First-principles data

Crystal & Functional & Remark & Result \\
\hline
film of LaMg(111) on NdGa$_2$(0001) & r²SCAN+rVV10 & - & work of separation per unit area 2.39 J/m²; shortest nearest-neighbor distance across the interface 2.86 Å; contact potential difference Φ(LaMg) − Φ(NdGa$_2$) -1.88 eV \\
film of MgAu(100) on Te$_2$SO$_7$(010) & r²SCAN+rVV10 & this method failed a lab check: work of separation & work of separation per unit area 1.07 J/m² \\
film of TiGe$_2$(111) on PbZrO$_3$(100) & r²SCAN+rVV10 & this method failed a lab check: work of separation & work of separation per unit area 0.66 J/m² \\
film of Ba$_2$ZnN$_2$(110) on Zn$_2$PN$_3$(100) & r²SCAN+rVV10 & - & work of separation per unit area 1.36 J/m²; shortest nearest-neighbor distance across the interface 1.99 Å; dipole potential step across the interface -1.81 eV \\
film of AlB$_2$(0001) on Si$_3$Ge(112) [diamond structure (110)] & r²SCAN+rVV10 & this method failed a lab check: work of separation & work of separation per unit area 2.01 J/m² \\
P-3m1 TiSe2(0001) on F-43m CdTe(110) & r²SCAN+rVV10 & this method failed a lab check: work of separation & work of separation per unit area 0.20 J/m² \\
film of Sb(0001) on Bi$_2$Ir$_2$O$_7$(111) & r²SCAN+rVV10 & - & work of separation per unit area 0.98 J/m²; shortest nearest-neighbor distance across the interface 2.59 Å; contact potential difference Φ(Sb) − Φ(Bi$_2$Ir$_2$O$_7$) 0.17 eV \\
Ir(111) in contact with BaO-terminated cubic perovskite-type BaSnO$_3$(001) & r²SCAN+rVV10 & the interface didn't stay intact; this method failed a lab check: a work of adhesion's change between two substrates & interface separation energy 0.81 J/m²; effective work of adhesion min(W$_{sep}$, 2γ_metal) 0.81 J/m²; contact angle 136 degrees \\